compound; space group; system; theory; result
LiNbO3-type ZnSnO3; R3c; -; ensemble Monte Carlo (on r2SCAN's valleys corrected by HSE06); "average electron velocity over the first 50 nm at 300 kV/cm 2.36 10⁷ cm/s; electron vd (300 kV/cm) 2.59 10⁷ cm/s"
BaCa2MgSi2O8; P-3; -; ensemble Monte Carlo (on r2SCAN's valleys corrected by HSE06); "average electron velocity over the first 50 nm at 300 kV/cm 1.07 10⁷ cm/s; electron vd (300 kV/cm) 1.09 10⁷ cm/s"
MgGa2SiN4; Pmn2_1; bands: hse06, direction: fastest, kelvin: 300, field: 300, length: 50; ensemble Monte Carlo (on r2SCAN's valleys corrected by HSE06); "average electron velocity over the first 50 nm at 300 kV/cm 2.64 10⁷ cm/s; μe along the field (Monte Carlo) 880 cm²/Vs"
Sr3GaN3; P6_3/m; -; ensemble Monte Carlo (on r2SCAN's valleys corrected by HSE06); "average electron velocity over the first 50 nm at 300 kV/cm 2.81 10⁷ cm/s; electron vd (300 kV/cm) 1.36 10⁷ cm/s"
MgHfN2; R-3m; bands: hse06, direction: fastest, kelvin: 300, field: 300, length: 50; ensemble Monte Carlo (on r2SCAN's valleys corrected by HSE06); "average electron velocity over the first 50 nm at 300 kV/cm 1.76 10⁷ cm/s; μe along the field (Monte Carlo) 320 cm²/Vs"
Y2Si2O7; P2_1/m; -; ensemble Monte Carlo (on r2SCAN's valleys corrected by HSE06); "average electron velocity over the first 50 nm at 300 kV/cm 1.09 10⁷ cm/s; electron vd (300 kV/cm) 1.12 10⁷ cm/s"